First-principles data

When GaInY2O6 (space group P-6m2) is calculated with PBEsol, the hole effective mass (harmonic mean over directions) is 1.141 m_0.